Computed values

Task: estimate the harmonic transition-state theory on optB88-vdW//rev-vdW-DF2 result for the conversion of adsorbed MoI4 and adsorbed SiH3 into adsorbed MoI3 and adsorbed SiH3I on Si-terminated Mo3Si(110) (remark: the same calculation in rev-vdW-DF2 missed its lab check on barriers; only an estimate, as no saddle converged).
Answer: log10(k_rev/s⁻¹) at 300 °C, per site at unit coverages -1.7